Calculated properties

When Mg$_2$HgZnS$_4$ in P3m1 is calculated with DFT (PBEsol), the formation enthalpy is -0.95 eV/atom.